r2SCAN predicts that the neutral Zn vacancy (V_Zn) (next to 2 S and 2 Se) in Cd2ZnSSe2 (space group Pm) (calculated in a cell of 48 atoms) has an average outward displacement of the defect's nearest neighbors of -0.011 Å and a maximum host-atom displacement of 0.176 Å.
r2SCAN predicts that the neutral Zn vacancy (V_Zn) (site 3 of 3) in La2Zn4Ga3Sn (space group P-4m2) (calculated in a cell of 30 atoms) has an average outward displacement of the defect's nearest neighbors of -0.170 Å and a maximum host-atom displacement of 0.332 Å.